Computed values

Fe2P-type Pt2Ge (space group P-62m), (10-10) surface, 17.6 Å film / PBEsol / work function 5.17 eV